amorphous Si$_{3}$N$_{4}$ with 4.3×10¹⁴ cm⁻² NH$_{2}$ and 4.3×10¹⁴ cm⁻² NH, reaction Ru(tmm)(CO)3 → Ru(tmm)(CO)2* + CO (Ru(tmm)(CO)3 = tricarbonyl(trimethylenemethane)ruthenium) at a full inhibitor layer of pinacolborane (bound by HBpin + H* → BC6H12O2* + H2; 1.7 per nm²), less one molecule per cell,, 1.16 nm² surface unit cell, gas-phase pressure of 10 Pa by transition-state theory on HSE06-D3(BJ)//r²SCAN+rVV10 (remark: not checked against measurements; an unconfirmed saddle; its edge-sharing tetrahedra may be unusually reactive; one patch of a glass that a learned potential made; the slab has a lower form; with estimated vibrations) -> log10 of net reaction events per site per second at 150 °C, disregarding competing reactions -11.6, log10 of net reaction events per site per second at 250 °C, disregarding competing reactions -9.4, log10 of net reaction events per site per second at 350 °C, disregarding competing reactions -7.8
pristine Ru(0001), reaction [C6H17N2Si]* + Ru(acac)3 → acac* + [C6H17N2Si]Ru(acac)2* (Ru(acac)3 = tris(acetylacetonato)ruthenium) at a full inhibitor layer of bis(dimethylamino)dimethylsilane (bound by SiMe2(NMe2)2 → SiC6H17N2* + ½ H2; 1.9 per nm²), 1.57 nm² surface unit cell, gas-phase pressure of 10 Pa by transition-state theory on r²SCAN+rVV10 (remark: not checked against measurements; from a constrained structure, not a true saddle; the final products' energy is unknown; with estimated vibrations) -> log10 of net reaction events per site per second at 150 °C, disregarding competing reactions -31.2, log10 of net reaction events per site per second at 250 °C, disregarding competing reactions -26.6, log10 of net reaction events per site per second at 350 °C, disregarding competing reactions -23.5
OH-terminated amorphous HfO$_{2}$ (6.7 OH nm⁻²), reaction C8H11O2Si* + H2O → C8H12O3Si + H* at a full inhibitor layer of trimethoxy(phenyl)silane (bound by SiPh(OMe)3 + H* → SiC8H11O2* + CH4O; 2.5 per nm²), slab cell with a surface area of 1.19 nm² by optB88-vdW//r²SCAN+rVV10 (remark: r2SCAN+rVV10 missed its lab check on layers' densities and losses; one patch of a glass that a learned potential made) -> reaction energy to the adsorbed products, relative to the separated reactants 0.23 eV, energy of the separated products relative to the separated reactants 1.51 eV, gaseous product desorption energy 1.28 eV
OH-terminated amorphous SiO$_{2}$ (4.1 OH nm⁻²), reaction O-H* + Ru(EtCp)2 → O-Ru(EtCp)* + EtCpH (Ru(EtCp)2 = bis(ethylcyclopentadienyl)ruthenium) at a full inhibitor layer of (tert-butyl)(dimethylamino)dimethylsilane (bound by SiMe2(tBu)(NMe2) + H* → SiC6H15* + C2H7N; 2.1 per nm²), less one molecule per cell,, 1.45 nm² surface unit cell, gas-phase pressure of 10 Pa by transition-state theory on optB88-vdW//r²SCAN+rVV10 (remark: not checked against measurements; a higher saddle may lie on the way; an unconfirmed saddle; one patch of a glass that a learned potential made; the slab has a lower form; with estimated vibrations) -> log10 of net reaction events per site per second at 150 °C, disregarding competing reactions -17.9, log10 of net reaction events per site per second at 250 °C, disregarding competing reactions -14.9, log10 of net reaction events per site per second at 350 °C, disregarding competing reactions -13.0
pristine Cu(111), reaction HfCp2Me2 → Hf(C5H5)2Me* + Me* (HfCp2Me2 = bis(cyclopentadienyl)dimethylhafnium) at a full inhibitor layer of pyridine (bound by pyridine → C5H4N* + ½ H2; 4.7 per nm²), less one molecule per cell,, slab cell with a surface area of 1.48 nm² by rev-vdW-DF2//r²SCAN+rVV10 (remark: not checked against measurements; from a constrained structure, not a true saddle; its electronic state is in doubt) -> ΔE$_{TS}$ (vs. separated reactants) 1.22 eV, activation energy E$_{a}$ referenced to the adsorbed state 1.82 eV, transition-state energy difference between the inhibited and uninhibited surfaces (inhibited − uninhibited, each at its best site) 1.21 eV
pristine Mo(110), reaction C11H19O2* + H2 → Hthd + H* at a full inhibitor layer of 2,2,6,6-tetramethyl-3,5-heptanedione (enol) (bound by Hthd → C11H19O2* + ½ H2; 1.3 per nm²), slab cell with a surface area of 1.54 nm² by rev-vdW-DF2//r²SCAN+rVV10 (remark: r2SCAN+rVV10 missed its lab check on layers' densities and losses; a higher saddle may lie on the way) -> ΔE$_{TS}$ (vs. separated reactants) 0.71 eV, largest barrier from any local minimum along the path 1.39 eV
bare cubic TaN(100), distorted, reaction MoCl5 → MoCl4* + Cl* at a full inhibitor layer of pyridine (bound by pyridine → C5H4N* + ½ H2; 5.2 per nm²), 1.54 nm² cell, gas at 10 Pa by transition-state theory on rev-vdW-DF2//r²SCAN+rVV10 (remark: not checked against measurements; a product has no bond to the surface, and might desorb; each molecule is taken to wait as the bound ion; from a constrained structure, not a true saddle; its electronic state is in doubt; the adsorbed precursor is ionized, so this holds only at about one per cell; the ideal slab's distortion is peculiar to this cell; the product can fall back, so it assumes a further step that takes 1 s; the reference layer relaxed to a lower form; with estimated vibrations) -> log10 of net reaction events per site per second at 250 °C, disregarding competing reactions -13.7, log10 of net reaction events per site per second at 400 °C, disregarding competing reactions -11.3, log10 of net reaction events per site per second at 550 °C, disregarding competing reactions -10.9
NH$_{2}$/H-terminated Si(100)-(2×1) (one of each per dimer, all NH$_{2}$ on the same side of the dimer row), (cyclopentadienyl)tris(dimethylamido)hafnium adsorbed, 1.18 nm² surface unit cell, gas-phase pressure of 10 Pa by transition-state theory on r²SCAN+rVV10 (remark: not checked against measurements) -> lg θ$_{eq}$ for molecular adsorption at 250 °C, with no reactions considered -8.9
amorphous Al$_{2}$O$_{3}$ (7.2 OH·nm⁻²) following chemisorption of Ru(chd)(CO)$_{3}$ as Ru(chd)(CO)$_{2}$* + CO, reaction Ru(chd)(CO)2* + H2 → RuH(CO)2(chd·H)* (and then RuC8H10O2 leaves to the gas), slab cell with a surface area of 1.11 nm² by optB88-vdW//r²SCAN+rVV10 (remark: not checked against measurements; one patch of a glass that a learned potential made; the saddle covers only part of the step; the saddle may be that of another motion; the slab has a lower form) -> activation energy E$_{a}$ referenced to the adsorbed state 0.78 eV, ΔE$_{TS}$ (vs. separated reactants) 0.65 eV
GaN(0001), with OH on three in four of the top Ga atoms and H2O on the rest, reaction Mo(CO)6 → Mo(CO)5* + CO, 1.05 nm² cell, gas at 10 Pa by transition-state theory on HSE06-D3(BJ)//r²SCAN+rVV10 (remark: r2SCAN+rVV10 missed its lab check on sticking probabilities; the polar slab has an unscreened field; the slab has a lower form) -> log10 of net reaction events per site per second at 150 °C, disregarding competing reactions -11.7, log10 of net reaction events per site per second at 250 °C, disregarding competing reactions -9.5, log10 of net reaction events per site per second at 350 °C, disregarding competing reactions -7.9, log10 of net reaction events per site per second at 450 °C, disregarding competing reactions -6.8
TiC(100) (clean surface), reaction Ru(EtCp)2 → C14H17Ru* + H* (by C-H scission; Ru(EtCp)2 = bis(ethylcyclopentadienyl)ruthenium) at a full inhibitor layer of butanethiol (bound by BuSH → C4H9S* + H*; 2.5 per nm²), 1.21 nm² surface unit cell, gas-phase pressure of 10 Pa by transition-state theory on optB88-vdW//r²SCAN+rVV10 (remark: not checked against measurements; an unconfirmed saddle; with estimated vibrations) -> Arrhenius activation energy E$_{a}$ with the adsorbed state as initial state, T = 250 °C 2.38 eV, log10 of the forward rate constant from the adsorbed state (s⁻¹) at 250 °C -9.9, log10(k_−1/s⁻¹) for the reverse step at 250 °C 5.9, log10 of the forward rate per site in s⁻¹ at 250 °C, ignoring the reverse reaction -12.7
pristine W(110), reaction HfCp2Me2 → Hf(C5H5)2Me* + Me* (HfCp2Me2 = bis(cyclopentadienyl)dimethylhafnium) at a full inhibitor layer of aniline (bound by aniline → C6H6N* + ½ H2; 2.7 per nm²), 1.48 nm² surface unit cell, gas-phase pressure of 10 Pa by transition-state theory on optB88-vdW//r²SCAN+rVV10 (remark: not checked against measurements; from a constrained structure, not a true saddle; its electronic state is in doubt; the final products' energy is unknown; with estimated vibrations) -> log10 of net reaction events per site per second at 150 °C, disregarding competing reactions -29.7, log10 of net reaction events per site per second at 250 °C, disregarding competing reactions -24.8, log10 of net reaction events per site per second at 350 °C, disregarding competing reactions -21.4